Relaxed structures from a DFT study of Ni at the Σ3 (112)[1-10] symmetric tilt grain boundary in fcc Rh

They can include metastable forms and reference structures, such as a clean host or a free molecule. Learned potentials proposed many of the starting structures, and made any amorphous part.

A slab (1 Ni and 127 Rh atoms, net moment 5.2 μB), relaxed in r2SCAN with the first 24 atoms held:
128
Lattice="5.3749 6.5829 0 -5.3749 6.5829 0 0 0 36.99" pbc="T T F"
Rh -4.706 7.118 16.522
Rh -2.018 7.118 16.522
Rh 0.669 7.118 16.522
Rh 3.356 7.118 16.522
Rh -0.675 2.756 17.149
Rh 2.013 2.756 17.149
Rh -0.675 9.339 17.149
Rh 2.013 9.339 17.149
Rh -2.019 4.884 17.958
Rh 0.669 4.884 17.958
Rh 3.357 4.884 17.958
Rh 0.669 11.467 17.958
Rh 0.669 1.593 19.028
Rh -2.018 8.175 19.028
Rh 0.669 8.175 19.028
Rh 3.356 8.175 19.028
Rh -3.362 6.047 19.837
Rh -0.675 6.047 19.837
Rh 2.013 6.048 19.837
Rh 4.7 6.047 19.837
Rh -2.019 3.826 20.464
Rh 0.669 3.826 20.464
Rh -2.018 10.409 20.464
Rh 0.669 10.409 20.464
Rh -3.363 5.001 6.496
Rh -0.675 5.002 6.496
Rh 2.012 5.001 6.496
Rh -0.676 11.584 6.496
Rh -4.708 7.143 7.215
Rh -2.021 7.143 7.215
Rh 0.667 7.143 7.215
Rh 3.354 7.143 7.215
Rh -0.676 2.734 7.859
Rh 2.011 2.734 7.859
Rh -0.676 9.317 7.859
Rh 2.011 9.317 7.859
Rh -2.019 4.939 8.713
Rh 0.668 4.939 8.713
Rh 3.355 4.939 8.713
Rh 0.668 11.522 8.713
Rh -3.364 7.162 9.508
Rh -0.676 7.162 9.508
Rh 2.011 7.162 9.508
Rh 4.699 7.162 9.508
Rh -2.019 2.76 10.219
Rh 0.669 2.76 10.219
Rh -2.019 9.343 10.219
Rh 0.669 9.343 10.219
Rh -3.362 4.941 11.011
Rh -0.675 4.941 11.011
Rh 2.013 4.941 11.011
Rh -0.675 11.524 11.011
Rh -4.706 7.133 11.807
Rh -2.019 7.133 11.807
Rh 0.669 7.133 11.807
Rh 3.356 7.133 11.807
Rh -0.675 2.756 12.542
Rh 2.013 2.756 12.542
Rh -0.675 9.339 12.542
Rh 2.013 9.339 12.542
Rh -2.019 4.952 13.348
Rh 0.669 4.952 13.348
Rh 3.356 4.952 13.347
Rh 0.669 11.535 13.347
Rh -3.362 7.139 14.148
Rh -0.675 7.139 14.148
Rh 2.012 7.139 14.148
Rh 4.7 7.139 14.149
Rh -2.019 2.741 14.848
Rh 0.669 2.741 14.848
Rh -2.019 9.324 14.848
Rh 0.669 9.324 14.848
Rh -3.362 4.951 15.678
Rh -0.675 4.951 15.678
Rh 2.013 4.951 15.678
Rh -0.675 11.533 15.678
Rh -0.675 1.659 21.311
Rh -3.363 8.241 21.308
Rh -0.675 8.241 21.307
Rh 2.014 8.241 21.308
Rh -4.706 6.033 22.138
Rh -2.018 6.032 22.137
Rh 0.668 6.032 22.136
Rh 3.356 6.033 22.138
Rh -0.675 3.847 22.839
Rh 2.012 3.848 22.837
Rh -0.675 10.43 22.836
Rh 2.013 10.431 22.837
Rh 0.67 1.66 23.643
Rh -2.018 8.243 23.637
Rh 0.668 8.243 23.637
Rh 3.355 8.243 23.643
Rh -3.361 6.046 24.443
Rh -0.675 6.048 24.445
Rh 2.012 6.046 24.443
Rh 4.7 6.048 24.445
Rh -2.019 3.842 25.178
Rh 0.669 3.843 25.178
Rh -2.019 10.424 25.177
Rh 0.669 10.424 25.177
Rh -0.675 1.654 25.982
Rh -3.365 8.233 25.965
Rh -0.675 8.235 25.97
Rh 2.015 8.233 25.965
Rh -4.705 6.051 26.765
Rh -2.016 6.051 26.769
Rh 0.666 6.05 26.769
Rh 3.355 6.051 26.765
Rh -0.676 3.865 27.481
Rh 2.013 3.868 27.482
Rh -0.676 10.449 27.483
Rh 2.01 10.451 27.482
Rh 0.678 1.651 28.278
Rh -2.01 8.226 28.275
Rh 0.659 8.226 28.275
Rh 3.346 8.234 28.278
Rh -3.358 6.036 29.115
Rh -0.676 6.037 29.13
Rh 2.006 6.036 29.115
Rh 4.699 6.027 29.125
Rh -2.028 3.851 29.778
Rh 0.675 3.851 29.779
Rh -2.015 10.432 29.772
Rh 0.663 10.434 29.772
Ni -0.675 8.338 30.398
Rh -0.676 1.713 30.491
Rh -3.352 8.292 30.49
Rh 2 8.291 30.49

A slab (1 Ni and 127 Rh atoms, net moment 5.5 μB), relaxed in r2SCAN with the first 24 atoms held:
128
Lattice="5.3749 6.5829 0 -5.3749 6.5829 0 0 0 36.99" pbc="T T F"
Rh -4.706 7.118 16.522
Rh -2.018 7.118 16.522
Rh 0.669 7.118 16.522
Rh 3.356 7.118 16.522
Rh -0.675 2.756 17.149
Rh 2.013 2.756 17.149
Rh -0.675 9.339 17.149
Rh 2.013 9.339 17.149
Rh -2.019 4.884 17.958
Rh 0.669 4.884 17.958
Rh 3.357 4.884 17.958
Rh 0.669 11.467 17.958
Rh 0.669 1.593 19.028
Rh -2.018 8.175 19.028
Rh 0.669 8.175 19.028
Rh 3.356 8.175 19.028
Rh -3.362 6.047 19.837
Rh -0.675 6.047 19.837
Rh 2.013 6.048 19.837
Rh 4.7 6.047 19.837
Rh -2.019 3.826 20.464
Rh 0.669 3.826 20.464
Rh -2.018 10.409 20.464
Rh 0.669 10.409 20.464
Rh -3.363 5.001 6.496
Rh -0.676 5.001 6.496
Rh 2.012 5.001 6.496
Rh -0.676 11.584 6.496
Rh -4.708 7.143 7.215
Rh -2.021 7.143 7.214
Rh 0.667 7.143 7.215
Rh 3.354 7.143 7.215
Rh -0.676 2.734 7.859
Rh 2.011 2.734 7.859
Rh -0.676 9.317 7.859
Rh 2.011 9.317 7.859
Rh -2.019 4.939 8.713
Rh 0.668 4.939 8.713
Rh 3.355 4.939 8.713
Rh 0.668 11.521 8.713
Rh -3.364 7.161 9.508
Rh -0.676 7.162 9.508
Rh 2.011 7.162 9.508
Rh 4.699 7.162 9.508
Rh -2.019 2.76 10.219
Rh 0.669 2.76 10.219
Rh -2.019 9.343 10.219
Rh 0.669 9.343 10.219
Rh -3.362 4.941 11.011
Rh -0.675 4.941 11.011
Rh 2.013 4.941 11.011
Rh -0.675 11.524 11.011
Rh -4.706 7.133 11.807
Rh -2.019 7.133 11.807
Rh 0.669 7.133 11.807
Rh 3.356 7.133 11.807
Rh -0.675 2.756 12.542
Rh 2.013 2.756 12.542
Rh -0.675 9.339 12.542
Rh 2.013 9.339 12.542
Rh -2.019 4.952 13.348
Rh 0.669 4.952 13.348
Rh 3.356 4.952 13.347
Rh 0.669 11.535 13.348
Rh -3.362 7.14 14.148
Rh -0.675 7.14 14.148
Rh 2.012 7.139 14.148
Rh 4.7 7.139 14.148
Rh -2.019 2.741 14.848
Rh 0.669 2.741 14.848
Rh -2.019 9.324 14.848
Rh 0.669 9.324 14.848
Rh -3.362 4.951 15.678
Rh -0.675 4.951 15.678
Rh 2.013 4.951 15.678
Rh -0.675 11.534 15.678
Rh -0.672 1.659 21.312
Rh -3.362 8.241 21.306
Rh -0.675 8.241 21.306
Rh 2.01 8.242 21.313
Rh -4.705 6.032 22.136
Rh -2.019 6.035 22.139
Rh 0.668 6.032 22.136
Rh 3.356 6.033 22.138
Rh -0.676 3.849 22.835
Rh 2.013 3.847 22.838
Rh -0.675 10.43 22.838
Rh 2.013 10.432 22.835
Rh 0.671 1.661 23.638
Rh -2.019 8.243 23.641
Rh 0.666 8.244 23.638
Rh 3.356 8.248 23.639
Rh 2.012 6.047 24.443
Rh 4.701 6.047 24.443
Rh -3.359 6.051 24.446
Rh -0.678 6.051 24.446
Rh -2.018 3.843 25.177
Rh 0.668 3.842 25.176
Rh -2.019 10.419 25.18
Rh 0.67 10.425 25.176
Rh -0.676 1.649 25.969
Rh -3.36 8.23 25.986
Rh -0.677 8.23 25.986
Rh 2.013 8.232 25.968
Rh 3.356 6.046 26.767
Rh -4.701 6.052 26.759
Rh -2.019 6.071 26.787
Rh 0.663 6.052 26.759
Rh -0.678 3.871 27.47
Rh 2.014 3.859 27.475
Rh -0.678 10.442 27.475
Rh 2.015 10.454 27.47
Rh 0.67 1.65 28.264
Ni -2.019 8.245 28.262
Rh 0.666 8.234 28.264
Rh 3.356 8.228 28.269
Rh -3.363 6.04 29.115
Rh -0.676 6.04 29.115
Rh 2.012 6.025 29.125
Rh 4.698 6.025 29.125
Rh -2.02 10.401 29.734
Rh -2.02 3.856 29.762
Rh 0.663 3.854 29.76
Rh 0.671 10.438 29.761
Rh -3.337 8.276 30.432
Rh -0.701 8.276 30.432
Rh -0.67 1.706 30.485
Rh 2.006 8.289 30.485

A slab (1 Ni and 127 Rh atoms, net moment 6.3 μB), relaxed in r2SCAN with the first 24 atoms held:
128
Lattice="5.3749 6.5829 0 -5.3749 6.5829 0 0 0 36.99" pbc="T T F"
Rh -4.706 7.118 16.522
Rh -2.018 7.118 16.522
Rh 0.669 7.118 16.522
Rh 3.356 7.118 16.522
Rh -0.675 2.756 17.149
Rh 2.013 2.756 17.149
Rh -0.675 9.339 17.149
Rh 2.013 9.339 17.149
Rh -2.019 4.884 17.958
Rh 0.669 4.884 17.958
Rh 3.357 4.884 17.958
Rh 0.669 11.467 17.958
Rh 0.669 1.593 19.028
Rh -2.018 8.175 19.028
Rh 0.669 8.175 19.028
Rh 3.356 8.175 19.028
Rh -3.362 6.047 19.837
Rh -0.675 6.047 19.837
Rh 2.013 6.048 19.837
Rh 4.7 6.047 19.837
Rh -2.019 3.826 20.464
Rh 0.669 3.826 20.464
Rh -2.018 10.409 20.464
Rh 0.669 10.409 20.464
Rh -3.363 5.001 6.496
Rh -0.676 5.001 6.496
Rh 2.012 5.001 6.496
Rh -0.676 11.584 6.496
Rh -4.708 7.143 7.215
Rh -2.021 7.143 7.215
Rh 0.667 7.143 7.215
Rh 3.354 7.143 7.215
Rh -0.676 2.734 7.859
Rh 2.011 2.734 7.859
Rh -0.676 9.317 7.859
Rh 2.011 9.317 7.859
Rh -2.019 4.938 8.713
Rh 0.668 4.939 8.713
Rh 3.355 4.939 8.713
Rh 0.668 11.521 8.713
Rh -3.364 7.161 9.508
Rh -0.676 7.162 9.508
Rh 2.011 7.162 9.508
Rh 4.699 7.162 9.508
Rh -2.019 2.76 10.219
Rh 0.669 2.76 10.219
Rh -2.019 9.343 10.22
Rh 0.669 9.343 10.219
Rh -3.362 4.941 11.011
Rh -0.675 4.941 11.011
Rh 2.013 4.941 11.011
Rh -0.675 11.524 11.011
Rh -4.706 7.133 11.807
Rh -2.019 7.133 11.807
Rh 0.669 7.133 11.807
Rh 3.356 7.133 11.807
Rh -0.675 2.756 12.542
Rh 2.013 2.756 12.542
Rh -0.675 9.339 12.542
Rh 2.013 9.339 12.542
Rh -2.019 4.952 13.348
Rh 0.669 4.952 13.348
Rh 3.356 4.952 13.348
Rh 0.669 11.535 13.348
Rh -3.362 7.139 14.148
Rh -0.675 7.139 14.148
Rh 2.012 7.139 14.148
Rh 4.7 7.139 14.148
Rh -2.019 2.741 14.848
Rh 0.669 2.741 14.848
Rh -2.019 9.324 14.848
Rh 0.669 9.324 14.848
Rh -3.362 4.951 15.678
Rh -0.675 4.95 15.678
Rh 2.013 4.95 15.678
Rh -0.675 11.533 15.678
Rh -0.675 1.66 21.308
Rh -3.362 8.242 21.308
Rh -0.675 8.242 21.308
Rh 2.013 8.242 21.308
Rh -4.706 6.031 22.135
Rh -2.018 6.031 22.137
Rh 0.669 6.031 22.134
Rh 3.356 6.031 22.136
Rh -0.674 3.847 22.843
Rh 2.013 3.846 22.836
Rh -0.676 10.429 22.836
Rh 2.012 10.43 22.843
Rh 0.668 1.658 23.636
Rh -2.019 8.244 23.64
Rh 0.669 8.241 23.636
Rh 3.356 8.242 23.642
Rh -3.362 6.049 24.442
Rh -0.674 6.049 24.442
Rh 2.013 6.045 24.442
Rh 4.7 6.046 24.442
Rh -2.019 3.847 25.185
Rh 0.666 3.842 25.171
Rh -2.019 10.426 25.181
Rh 0.671 10.425 25.171
Rh -0.675 1.652 25.973
Rh -3.363 8.234 25.97
Rh -0.675 8.234 25.97
Rh 2.012 8.235 25.973
Rh -4.707 6.047 26.765
Rh -2.019 6.048 26.767
Rh 0.669 6.047 26.766
Rh 3.356 6.048 26.766
Rh -0.673 3.871 27.484
Rh 2.018 3.861 27.488
Rh -0.683 10.444 27.488
Rh 2.008 10.454 27.484
Rh 0.67 1.644 28.274
Rh -2.02 8.246 28.262
Rh 0.666 8.227 28.274
Rh 3.355 8.233 28.277
Rh -3.364 6.037 29.126
Rh -0.674 6.037 29.127
Rh 2.021 6.023 29.108
Rh 4.69 6.024 29.108
Rh -2.02 3.854 29.778
Rh 0.681 3.854 29.768
Ni -2.02 10.44 29.751
Rh 0.653 10.437 29.768
Rh -0.671 1.711 30.496
Rh -3.324 8.347 30.483
Rh -0.716 8.348 30.482
Rh 2.006 8.295 30.496

A slab (1 Ni and 128 Rh atoms, net moment 3.8 μB), relaxed in r2SCAN with the first 24 atoms held:
129
Lattice="5.3749 6.5829 0 -5.3749 6.5829 0 0 0 36.99" pbc="T T F"
Rh -4.706 7.118 16.522
Rh -2.018 7.118 16.522
Rh 0.669 7.118 16.522
Rh 3.356 7.118 16.522
Rh -0.675 2.756 17.149
Rh 2.013 2.756 17.149
Rh -0.675 9.339 17.149
Rh 2.013 9.339 17.149
Rh -2.019 4.884 17.958
Rh 0.669 4.884 17.958
Rh 3.357 4.884 17.958
Rh 0.669 11.467 17.958
Rh 0.669 1.593 19.028
Rh -2.018 8.175 19.028
Rh 0.669 8.175 19.028
Rh 3.356 8.175 19.028
Rh -3.362 6.047 19.837
Rh -0.675 6.047 19.837
Rh 2.013 6.048 19.837
Rh 4.7 6.047 19.837
Rh -2.019 3.826 20.464
Rh 0.669 3.826 20.464
Rh -2.018 10.409 20.464
Rh 0.669 10.409 20.464
Ni -2.02 9.448 5.881
Rh -3.36 5.002 6.49
Rh -0.679 5.002 6.49
Rh 2.013 4.969 6.468
Rh -0.678 11.551 6.469
Rh -2.021 7.16 7.144
Rh -4.715 7.136 7.194
Rh 0.674 7.136 7.194
Rh 3.355 7.133 7.198
Rh -0.685 2.734 7.867
Rh 1.977 2.738 7.875
Rh -0.641 9.321 7.876
Rh 2.02 9.317 7.866
Rh -2.02 4.938 8.715
Rh 0.663 4.942 8.71
Rh 3.355 4.941 8.714
Rh 0.674 11.525 8.71
Rh -3.362 7.162 9.49
Rh -0.678 7.162 9.49
Rh 2.009 7.156 9.495
Rh 4.701 7.156 9.495
Rh -2.019 2.749 10.23
Rh 0.664 2.76 10.228
Rh -2.019 9.339 10.23
Rh 0.673 9.343 10.229
Rh -3.36 4.938 11.014
Rh -0.677 4.938 11.014
Rh 2.011 4.94 11.009
Rh -0.674 11.523 11.009
Rh -4.706 7.134 11.802
Rh -2.019 7.134 11.799
Rh 0.668 7.134 11.802
Rh 3.356 7.134 11.803
Rh 2.009 2.756 12.544
Rh -0.671 9.339 12.544
Rh -0.682 2.755 12.557
Rh 2.019 9.338 12.557
Rh -2.019 4.954 13.345
Rh 0.668 4.951 13.346
Rh 3.356 4.952 13.345
Rh 0.669 11.534 13.346
Rh -3.362 7.138 14.145
Rh -0.675 7.138 14.145
Rh 2.011 7.138 14.144
Rh 4.701 7.138 14.144
Rh -2.018 9.323 14.849
Rh -2.019 2.74 14.855
Rh 0.672 2.74 14.851
Rh 0.666 9.323 14.851
Rh -3.362 4.951 15.679
Rh -0.675 4.951 15.679
Rh 2.013 4.951 15.677
Rh -0.675 11.534 15.677
Rh -0.675 1.659 21.308
Rh -3.362 8.242 21.307
Rh -0.675 8.242 21.308
Rh 2.013 8.242 21.308
Rh -4.706 6.033 22.138
Rh -2.018 6.033 22.138
Rh 0.669 6.033 22.138
Rh 3.356 6.033 22.138
Rh -0.675 3.848 22.838
Rh 2.013 3.848 22.838
Rh -0.675 10.431 22.838
Rh 2.012 10.431 22.838
Rh 0.669 1.661 23.638
Rh -2.019 8.244 23.638
Rh 0.669 8.244 23.639
Rh 3.356 8.244 23.639
Rh -3.362 6.048 24.444
Rh -0.675 6.048 24.444
Rh 2.013 6.048 24.444
Rh 4.7 6.048 24.444
Rh -2.019 3.842 25.179
Rh 0.669 3.842 25.179
Rh -2.019 10.425 25.179
Rh 0.669 10.425 25.179
Rh -0.675 1.65 25.975
Rh -3.362 8.233 25.975
Rh -0.675 8.233 25.975
Rh 2.013 8.233 25.975
Rh -4.706 6.051 26.767
Rh -2.019 6.051 26.767
Rh 0.669 6.051 26.767
Rh 3.356 6.051 26.767
Rh -0.676 3.87 27.478
Rh 2.011 3.87 27.478
Rh -0.676 10.453 27.478
Rh 2.011 10.453 27.478
Rh 0.668 1.647 28.273
Rh -2.019 8.23 28.273
Rh 0.668 8.23 28.273
Rh 3.356 8.23 28.273
Rh -3.363 6.026 29.127
Rh -0.676 6.026 29.127
Rh 2.011 6.026 29.127
Rh 4.699 6.026 29.127
Rh -2.021 3.852 29.772
Rh 0.667 3.852 29.772
Rh -2.021 10.435 29.772
Rh 0.667 10.435 29.772
Rh -0.675 1.71 30.49
Rh -3.363 8.293 30.49
Rh -0.675 8.293 30.49
Rh 2.012 8.293 30.49
